Crystal  Symmetry  System  experiment  Functional  Remark  Magnetic moment per atom [μB/atom]
Pt6Mn5Cu  #12  -  -  PBEsol  not the ground state  1.69
Mn5SeTe4  I-4m2  on the lattice of Cd5SeTe4  -  r2SCAN  -  2.50
Mn3Ge  #221  uniaxial strain ∥ [001]: -3%  unstrained Mn3Ge (D0_22, I4/mmm): saturation moment per atom = 0.23 μB (298 K, composition Mn3.4Ge)  r2SCAN  -  2.27
PdNi2Al  #123  -  -  LDA (VWN)  -  0.08